Al2NP (space group P3m1), neutral phosphorus-on-aluminum antisite (PAl) (3-fold site), calculated in a cell of 36 atoms | PBEsol | average outward breathing displacement of the defect's nearest neighbours 0.425 Å | maximum host-atom displacement 0.533 Å